Calculated properties

KRhF₄ (C2/c, no. 15) was studied in r²SCAN shifted to the HSE06 gap, where its direct-transition absorption onset at α = 1 × 10⁴ cm⁻¹ equals 3.29 eV, its calculated onset energy in excess of the band gap E_g equals 0.09 eV, its direct-transition absorption onset at α = 10 × 10⁴ cm⁻¹ equals 3.89 eV, its direct absorption coefficient at 589 nm equals 0.00 per μm and its maximum theoretical PV efficiency for a 0.5-micrometer-thick absorber (direct absorption only) equals 2.3 %.
Cs₃KIn₂Cl₆ (C2/m, no. 12) was studied in r²SCAN+rVV10 shifted to the HSE06 gap, where its direct-transition absorption onset at α = 1 × 10⁴ cm⁻¹ equals 4.18 eV, its calculated onset energy in excess of the band gap E_g equals 0.33 eV, its direct-transition absorption onset at α = 10 × 10⁴ cm⁻¹ equals 4.48 eV, its direct absorption coefficient at 589 nm equals 0.00 per μm and its maximum theoretical PV efficiency for a 0.5-micrometer-thick absorber (direct absorption only) equals 0.0 %.
VMoF₆ (R3̄, no. 148) was studied in r²SCAN+U shifted to the HSE06 gap, where its direct-transition absorption onset at α = 1 × 10⁴ cm⁻¹ equals 2.76 eV, its calculated onset energy in excess of the band gap E_g equals 0.09 eV, its direct-transition absorption onset at α = 10 × 10⁴ cm⁻¹ equals 2.82 eV, its direct absorption coefficient at 589 nm equals 0.00 per μm and its maximum theoretical PV efficiency for a 0.5-micrometer-thick absorber (direct absorption only) equals 5.2 %.
beta-potassium carbonate was studied in r²SCAN shifted to the HSE06 gap, where its direct-transition absorption onset at α = 1 × 10⁴ cm⁻¹ equals 7.23 eV, its calculated onset energy in excess of the band gap E_g equals 1.44 eV, its direct-transition absorption onset at α = 10 × 10⁴ cm⁻¹ equals 8.37 eV, its direct absorption coefficient at 589 nm equals 0.00 per μm and its maximum theoretical PV efficiency for a 0.5-micrometer-thick absorber (direct absorption only) equals 0.0 %.
Within r²SCAN+rVV10 shifted to the HSE06 gap, K₄(O₂)Br₃ (C2/c, no. 15) is found to have a direct-transition absorption onset at α = 1 × 10⁴ cm⁻¹ of 4.62 eV, a calculated onset energy in excess of the band gap E_g of 1.81 eV, a direct-transition absorption onset at α = 10 × 10⁴ cm⁻¹ of 7.22 eV, a direct absorption coefficient at 589 nm of 0.00 per μm and a maximum theoretical PV efficiency for a 0.5-micrometer-thick absorber (direct absorption only) of 0.3 %.
Within r²SCAN shifted to the HSE06 gap, Ca4Zn3F14 (P-62m) is found to have a direct-transition absorption onset at α = 1 × 10⁴ cm⁻¹ of 8.41 eV, a calculated onset energy in excess of the band gap E_g of 0.90 eV, a direct-transition absorption onset at α = 10 × 10⁴ cm⁻¹ of 8.81 eV, a direct absorption coefficient at 589 nm of 0.00 per μm and a maximum theoretical PV efficiency for a 0.5-micrometer-thick absorber (direct absorption only) of 0.0 %.
Within r²SCAN shifted to the HSE06 gap, Hf2ON2 (P1) is found to have a direct-transition absorption onset at α = 1 × 10⁴ cm⁻¹ of 3.62 eV, a calculated onset energy in excess of the band gap E_g of 0.46 eV, a direct-transition absorption onset at α = 10 × 10⁴ cm⁻¹ of 4.23 eV, a direct absorption coefficient at 589 nm of 0.00 per μm and a maximum theoretical PV efficiency for a 0.5-micrometer-thick absorber (direct absorption only) of 1.2 %.
Within r²SCAN shifted to the HSE06 gap, BaEu2ZnO5 (Pnma) is found to have a direct-transition absorption onset at α = 1 × 10⁴ cm⁻¹ of 2.98 eV, a calculated onset energy in excess of the band gap E_g of 0.02 eV, a direct-transition absorption onset at α = 10 × 10⁴ cm⁻¹ of 3.08 eV, a direct absorption coefficient at 589 nm of 0.00 per μm and a maximum theoretical PV efficiency for a 0.5-micrometer-thick absorber (direct absorption only) of 4.8 %.
Within r²SCAN shifted to the HSE06 gap, BaAgF₅ (P1̄, no. 2) is found to have a direct-transition absorption onset at α = 1 × 10⁴ cm⁻¹ of 3.06 eV, a calculated onset energy in excess of the band gap E_g of 0.08 eV, a direct-transition absorption onset at α = 10 × 10⁴ cm⁻¹ of 3.83 eV, a direct absorption coefficient at 589 nm of 0.00 per μm and a maximum theoretical PV efficiency for a 0.5-micrometer-thick absorber (direct absorption only) of 3.7 %.
Within r²SCAN shifted to the HSE06 gap, Na₃RuH₇ (P4₂/mnm, no. 136) is found to have a direct-transition absorption onset at α = 1 × 10⁴ cm⁻¹ of 4.87 eV, a calculated onset energy in excess of the band gap E_g of 0.87 eV, a direct-transition absorption onset at α = 10 × 10⁴ cm⁻¹ of 5.94 eV, a direct absorption coefficient at 589 nm of 0.00 per μm and a maximum theoretical PV efficiency for a 0.5-micrometer-thick absorber (direct absorption only) of 0.0 %.
Within r²SCAN shifted to the HSE06 gap, SrPbTeO6 (P-31c) is found to have a direct-transition absorption onset at α = 1 × 10⁴ cm⁻¹ of 3.88 eV, a calculated onset energy in excess of the band gap E_g of 0.55 eV, a direct-transition absorption onset at α = 10 × 10⁴ cm⁻¹ of 4.42 eV, a direct absorption coefficient at 589 nm of 0.00 per μm and a maximum theoretical PV efficiency for a 0.5-micrometer-thick absorber (direct absorption only) of 0.4 %.
Within r²SCAN shifted to the HSE06 gap, Rb4Hg3F10 (I4/mmm) is found to have a direct-transition absorption onset at α = 1 × 10⁴ cm⁻¹ of 5.03 eV, a calculated onset energy in excess of the band gap E_g of 2.33 eV, a direct-transition absorption onset at α = 10 × 10⁴ cm⁻¹ of 5.32 eV, a direct absorption coefficient at 589 nm of 0.00 per μm and a maximum theoretical PV efficiency for a 0.5-micrometer-thick absorber (direct absorption only) of 0.0 %.
Within r²SCAN shifted to the HSE06 gap, Hf7TiO16 (P1) is found to have a direct-transition absorption onset at α = 1 × 10⁴ cm⁻¹ of 4.86 eV, a calculated onset energy in excess of the band gap E_g of 0.11 eV, a direct-transition absorption onset at α = 10 × 10⁴ cm⁻¹ of 5.07 eV, a direct absorption coefficient at 589 nm of 0.00 per μm and a maximum theoretical PV efficiency for a 0.5-micrometer-thick absorber (direct absorption only) of 0.0 %.
Within r²SCAN shifted to the HSE06 gap + spin-orbit coupling, RbTlI₂ (R3̄m, no. 166) is found to have a direct-transition absorption onset at α = 1 × 10⁴ cm⁻¹ of 3.50 eV, a calculated onset energy in excess of the band gap E_g of 0.07 eV, a direct-transition absorption onset at α = 10 × 10⁴ cm⁻¹ of 3.87 eV, a direct absorption coefficient at 589 nm of 0.00 per μm and a maximum theoretical PV efficiency for a 0.5-micrometer-thick absorber (direct absorption only) of 1.3 %.
Within r²SCAN+rVV10 shifted to the HSE06 gap, C₁₄H₁₈BrNO₃ (P1̄, no. 2) is found to have a direct-transition absorption onset at α = 1 × 10⁴ cm⁻¹ of 3.56 eV, a calculated onset energy in excess of the band gap E_g of 0.04 eV, a direct-transition absorption onset at α = 10 × 10⁴ cm⁻¹ of 4.40 eV, a direct absorption coefficient at 589 nm of 0.00 per μm and a maximum theoretical PV efficiency for a 0.5-micrometer-thick absorber (direct absorption only) of 1.0 %.
MnMoO₃(SeO₃)·H₂O (P1̄, no. 2) was studied in r²SCAN+U shifted to the HSE06 gap, where its direct-transition absorption onset at α = 1 × 10⁴ cm⁻¹ equals 3.08 eV, its calculated onset energy in excess of the band gap E_g equals 0.42 eV, its direct-transition absorption onset at α = 10 × 10⁴ cm⁻¹ equals 3.81 eV, its direct absorption coefficient at 589 nm equals 0.00 per μm and its maximum theoretical PV efficiency for a 0.5-micrometer-thick absorber (direct absorption only) equals 4.0 %.
Cs₂CuNbS₄ (Fddd, no. 70) was studied in r²SCAN+rVV10 shifted to the HSE06 gap, where its direct-transition absorption onset at α = 1 × 10⁴ cm⁻¹ equals 3.05 eV, its calculated onset energy in excess of the band gap E_g equals 0.39 eV, its direct-transition absorption onset at α = 10 × 10⁴ cm⁻¹ equals 3.38 eV, its direct absorption coefficient at 589 nm equals 0.00 per μm and its maximum theoretical PV efficiency for a 0.5-micrometer-thick absorber (direct absorption only) equals 3.4 %.
LaGeS3 (P21/c) was studied in r²SCAN shifted to the HSE06 gap, where its direct-transition absorption onset at α = 1 × 10⁴ cm⁻¹ equals 3.21 eV, its calculated onset energy in excess of the band gap E_g equals 0.31 eV, its direct-transition absorption onset at α = 10 × 10⁴ cm⁻¹ equals 3.52 eV, its direct absorption coefficient at 589 nm equals 0.00 per μm and its maximum theoretical PV efficiency for a 0.5-micrometer-thick absorber (direct absorption only) equals 2.5 %.
Within r²SCAN+rVV10 shifted to the HSE06 gap, C₁₁H₁₉NO (P2₁, no. 4) is found to have a direct-transition absorption onset at α = 1 × 10⁴ cm⁻¹ of 5.55 eV, a calculated onset energy in excess of the band gap E_g of 0.05 eV, a direct-transition absorption onset at α = 10 × 10⁴ cm⁻¹ of 5.85 eV, a direct absorption coefficient at 589 nm of 0.00 per μm and a maximum theoretical PV efficiency for a 0.5-micrometer-thick absorber (direct absorption only) of 0.0 %.
Within r²SCAN shifted to the HSE06 gap, K2B4O5(OH)4 (Pbcn) is found to have a direct-transition absorption onset at α = 1 × 10⁴ cm⁻¹ of 7.40 eV, a calculated onset energy in excess of the band gap E_g of 0.37 eV, a direct-transition absorption onset at α = 10 × 10⁴ cm⁻¹ of 9.19 eV, a direct absorption coefficient at 589 nm of 0.00 per μm and a maximum theoretical PV efficiency for a 0.5-micrometer-thick absorber (direct absorption only) of 0.0 %.
Li₃Tl₃MnCl₈ (R3̄m, no. 166) was studied in r²SCAN+U+rVV10 shifted to the HSE06 gap, where its direct-transition absorption onset at α = 1 × 10⁴ cm⁻¹ equals 4.17 eV, its calculated onset energy in excess of the band gap E_g equals 1.30 eV, its direct-transition absorption onset at α = 10 × 10⁴ cm⁻¹ equals 4.25 eV, its direct absorption coefficient at 589 nm equals 0.00 per μm and its maximum theoretical PV efficiency for a 0.5-micrometer-thick absorber (direct absorption only) equals 0.2 %.
K₃Co₂F₇ (C2, no. 5) was studied in r²SCAN+U shifted to the HSE06 gap, where its direct-transition absorption onset at α = 1 × 10⁴ cm⁻¹ equals 6.11 eV, its calculated onset energy in excess of the band gap E_g equals 1.01 eV, its direct-transition absorption onset at α = 10 × 10⁴ cm⁻¹ equals 7.23 eV, its direct absorption coefficient at 589 nm equals 0.00 per μm and its maximum theoretical PV efficiency for a 0.5-micrometer-thick absorber (direct absorption only) equals 0.0 %.
Within r²SCAN shifted to the HSE06 gap, Na₂Pa₂O₅Cl₂ (I4/mmm, no. 139) is found to have a direct-transition absorption onset at α = 1 × 10⁴ cm⁻¹ of 5.11 eV, a calculated onset energy in excess of the band gap E_g of 0.46 eV, a direct-transition absorption onset at α = 10 × 10⁴ cm⁻¹ of 5.53 eV, a direct absorption coefficient at 589 nm of 0.00 per μm and a maximum theoretical PV efficiency for a 0.5-micrometer-thick absorber (direct absorption only) of 0.0 %.
AgSc(SO₄)₂ (C2/m, no. 12) was studied in r²SCAN shifted to the HSE06 gap, where its direct-transition absorption onset at α = 1 × 10⁴ cm⁻¹ equals 5.54 eV, its calculated onset energy in excess of the band gap E_g equals 0.29 eV, its direct-transition absorption onset at α = 10 × 10⁴ cm⁻¹ equals 6.48 eV, its direct absorption coefficient at 589 nm equals 0.00 per μm and its maximum theoretical PV efficiency for a 0.5-micrometer-thick absorber (direct absorption only) equals 0.0 %.
C₇H₇BrSe (Pna2₁, no. 33) was studied in r²SCAN+rVV10 shifted to the HSE06 gap, where its direct-transition absorption onset at α = 1 × 10⁴ cm⁻¹ equals 4.13 eV, its calculated onset energy in excess of the band gap E_g equals 0.18 eV, its direct-transition absorption onset at α = 10 × 10⁴ cm⁻¹ equals 4.23 eV, its direct absorption coefficient at 589 nm equals 0.00 per μm and its maximum theoretical PV efficiency for a 0.5-micrometer-thick absorber (direct absorption only) equals 0.0 %.
ZnGe₂Cl₆ (C2/c, no. 15) was studied in r²SCAN+rVV10 shifted to the HSE06 gap, where its direct-transition absorption onset at α = 1 × 10⁴ cm⁻¹ equals 4.01 eV, its calculated onset energy in excess of the band gap E_g equals 0.05 eV, its direct-transition absorption onset at α = 10 × 10⁴ cm⁻¹ equals 4.22 eV, its direct absorption coefficient at 589 nm equals 0.00 per μm and its maximum theoretical PV efficiency for a 0.5-micrometer-thick absorber (direct absorption only) equals 0.0 %.
Tl₂Ta₂(HP₅O₁₆)(PO₄)₂ (P2₁/m, no. 11) was studied in r²SCAN shifted to the HSE06 gap, where its direct-transition absorption onset at α = 1 × 10⁴ cm⁻¹ equals 4.49 eV, its calculated onset energy in excess of the band gap E_g equals 0.19 eV, its direct-transition absorption onset at α = 10 × 10⁴ cm⁻¹ equals 5.29 eV, its direct absorption coefficient at 589 nm equals 0.00 per μm and its maximum theoretical PV efficiency for a 0.5-micrometer-thick absorber (direct absorption only) equals 0.0 %.
LuYO₃ (Pnma, no. 62) was studied in r²SCAN shifted to the HSE06 gap, where its direct-transition absorption onset at α = 1 × 10⁴ cm⁻¹ equals 6.26 eV, its calculated onset energy in excess of the band gap E_g equals 0.16 eV, its direct-transition absorption onset at α = 10 × 10⁴ cm⁻¹ equals 6.76 eV, its direct absorption coefficient at 589 nm equals 0.00 per μm and its maximum theoretical PV efficiency for a 0.5-micrometer-thick absorber (direct absorption only) equals 0.0 %.
Within r²SCAN+rVV10 shifted to the HSE06 gap, Cs2CdCl2F2 (I4/mmm) is found to have a direct-transition absorption onset at α = 1 × 10⁴ cm⁻¹ of 5.63 eV, a calculated onset energy in excess of the band gap E_g of 0.28 eV, a direct-transition absorption onset at α = 10 × 10⁴ cm⁻¹ of 6.49 eV, a direct absorption coefficient at 589 nm of 0.00 per μm and a maximum theoretical PV efficiency for a 0.5-micrometer-thick absorber (direct absorption only) of 0.0 %.
Within r²SCAN+rVV10 shifted to the HSE06 gap, Pb₂GeS₄ (P2₁/c, no. 14) is found to have a direct-transition absorption onset at α = 1 × 10⁴ cm⁻¹ of 2.92 eV, a calculated onset energy in excess of the band gap E_g of 0.25 eV, a direct-transition absorption onset at α = 10 × 10⁴ cm⁻¹ of 3.22 eV, a direct absorption coefficient at 589 nm of 0.00 per μm and a maximum theoretical PV efficiency for a 0.5-micrometer-thick absorber (direct absorption only) of 5.2 %.
RbTl₂PaF₈ (I4̄m2, no. 119) was studied in r²SCAN shifted to the HSE06 gap, where its direct-transition absorption onset at α = 1 × 10⁴ cm⁻¹ equals 4.90 eV, its calculated onset energy in excess of the band gap E_g equals 0.04 eV, its direct-transition absorption onset at α = 10 × 10⁴ cm⁻¹ equals 4.91 eV, its direct absorption coefficient at 589 nm equals 0.00 per μm and its maximum theoretical PV efficiency for a 0.5-micrometer-thick absorber (direct absorption only) equals 0.0 %.
Si₂H₂S₃ (P4̄2₁c, no. 114) was studied in r²SCAN+rVV10 shifted to the HSE06 gap, where its direct-transition absorption onset at α = 1 × 10⁴ cm⁻¹ equals 4.60 eV, its calculated onset energy in excess of the band gap E_g equals 0.36 eV, its direct-transition absorption onset at α = 10 × 10⁴ cm⁻¹ equals 4.80 eV, its direct absorption coefficient at 589 nm equals 0.00 per μm and its maximum theoretical PV efficiency for a 0.5-micrometer-thick absorber (direct absorption only) equals 0.0 %.